First-principles data

According to MACE-MPA-0 (machine-learned potential), Hf1 Mg4 O8 Sn1 in P2/m has a bulk modulus K of 143 GPa.